## cubic caesium iodide(110) slab [Fm-3m], slab thickness = 8.3 Å
DFT (PBE) results
calculated band-gap energy: 3.20 eV
experimental value: bulk CsI (B2 (CsCl-type), Pm-3m): band gap 6.3 eV